First-principles data

HSE06 predicts that Hf3N2O3 (Cmcm) has a volume of 14 Å3/atom.
optB86b-vdW predicts that Cu2HgS2Se2Sn (C2) has a volume of 23 Å3/atom.